First-principles data

silicon at a Σ3 (110) twist grain boundary in body-centered cubic tungsten (1.17 solute atoms per nm²) was studied in r²SCAN (remark: this method missed its lab check), where its minimum segregation energy over all sites, relative to the most stable bulk W site (negative if bound) equals -0.35 eV.